DFT results

According to r²SCAN+D3(BJ), InGaSe2 (space group C2/m) has a mean electron effective mass of 0.13 electron masses.